formula & space group & theory & electron effective mass [m_0] \\
\hline
monoclinic Br1 H1 K2 S1 & P21/m & DFT-r2SCAN & 0.41 \\